DFT results

We ran DFT (r2SCAN) on Ag₅Pt₃ (C2/m, no. 12) and found that its density of states at the Fermi energy is 0.56 per eV per atom.
We ran r2SCAN+rVV10 on BaP₂Sn₂ (P4₂mc, no. 105) and found that its average QTAIM charge of Ba is 1.44 e, its average QTAIM charge of Sn is 0.43 e and its average QTAIM charge of P is -1.15 e.